compound	symmetry	theory	hole mass (harmonic mean over directions) [m_e]
Cd1 S4 Se2 Zn5	P3m1	optB86b-vdW	0.417
TaIrSi	F-43m	AK13	0.738